At the r2SCAN+rVV10 level, CuHgI3 in C2/m shows an average Bader charge of Cu of 0.38 e, an average Bader charge of Hg of 0.42 e and an average Bader charge of I of -0.27 e.

According to r2SCAN+rVV10, Pm$_{2}$PrRb$_{3}$Te$_{6}$ in C2/m has a volume per atom of 39 A^3/atom.